Computed values

Calculations on the third transition state in the aqueous cleavage of the B-O bond of B(OH)2-OSi(OH)3 (a cluster model of borosilicate glass) by H3PO4 with H3O⁺ (3 further explicit waters, etchant at 1 mol/L, its parts already together, associative path; at this point: B-O breaks) with ωB97M-V/SMD//B3LYP-D4 yield a Wiberg bond index (WBI) for the B-O bond to the departing group of 0.34, an intrinsic atomic orbital partial charge on the central boron atom of 0.91 e and an IAO partial charge of the leaving oxygen atom of -0.81 e.

Calculations on the intermediate in the aqueous cleavage of the B-O bond of B(OH)2-OSi(OH)3 (a cluster model of borosilicate glass) by acid hydrolysis with H3O⁺ (no further explicit waters, etchant at 1 mol/L, associative path; at this point: adduct) with ωB97M-V/SMD//B3LYP-D4 yield a Wiberg bond index (WBI) for the B-O bond to the departing group of 0.46, an intrinsic atomic orbital partial charge on the central boron atom of 0.96 e and an IAO partial charge of the leaving oxygen atom of -0.76 e.

Calculations on the third transition state in the aqueous cleavage of the B-O bond of B(OH)2-OSi(OH)3 (a cluster model of borosilicate glass) by HF with HCl (3 further explicit waters, etchant at 1 mol/L, its parts already together, associative path; at this point: B-O breaks) with ωB97M-V/SMD//B3LYP-D4 yield a Wiberg bond index (WBI) for the B-O bond to the departing group of 0.26, an intrinsic atomic orbital partial charge on the central boron atom of 1.02 e and an IAO partial charge of the leaving oxygen atom of -0.83 e.

With ωB97M-V/SMD//B3LYP-D4, we obtain for the first transition state in the aqueous cleavage of the B-O bond of B(OH)2-OSi(OH)3 (a cluster model of borosilicate glass) by acid hydrolysis with H3O⁺ (3 further explicit waters, etchant at 1 mol/L, associative path; at this point: B-O forms) a Wiberg bond index (WBI) for the B-O bond to the departing group of 0.89, an intrinsic atomic orbital partial charge on the central boron atom of 0.94 e, an IAO partial charge of the leaving oxygen atom of -0.87 e and a B-O Wiberg bond order (forming bond) of 0.27.

With ωB97M-V/SMD//B3LYP-D4, we obtain for the second transition state in the aqueous cleavage of the B-O bond of B(OH)F-OSi(OH)3 (a cluster model of borosilicate glass) by water (3 further explicit waters, in pure water, associative path; at this point: H transfer) a Wiberg bond index (WBI) for the B-O bond to the departing group of 0.80, an intrinsic atomic orbital partial charge on the central boron atom of 0.97 e and an IAO partial charge of the leaving oxygen atom of -0.91 e.

Calculations on the first transition state in the aqueous cleavage of the B-O bond of B(OH)F-OSi(OH)3 (a cluster model of borosilicate glass) by water (3 further explicit waters, in pure water, associative path; at this point: B-O forms) with ωB97M-V/SMD//B3LYP-D4 yield a Wiberg bond index (WBI) for the B-O bond to the departing group of 0.92, an intrinsic atomic orbital partial charge on the central boron atom of 1.00 e, an IAO partial charge of the leaving oxygen atom of -0.88 e and a B-O Wiberg bond order (forming bond) of 0.21.

With ωB97M-V/SMD//B3LYP-D4, we obtain for the intermediate in the aqueous cleavage of the B-O bond of B(OH)2-OPO(OH)2 (a cluster model of borophosphosilicate glass) by HF (3 further explicit waters, etchant at 1 mol/L, associative path; at this point: adduct) a Wiberg bond index (WBI) for the B-O bond to the departing group of 0.70, an intrinsic atomic orbital partial charge on the central boron atom of 0.97 e, an IAO partial charge of the leaving oxygen atom of -0.87 e and a B-F Wiberg bond order (new bond) of 0.71.

Calculations on the solute BF2-OSi(OH)3 in liquid H2O (starting structure, before any attack on the bond at the dash) with ωB97M-V/SMD//B3LYP-D4 yield a Wiberg bond index (WBI) for the B-O bond to the departing group of 1.03, an intrinsic atomic orbital partial charge on the central boron atom of 1.18 e, an IAO partial charge of the leaving oxygen atom of -0.87 e, a HOMO energy level (E_HOMO) of -11.896 eV and a LUMO eigenvalue (state may have diffuse character) of 0.485 eV.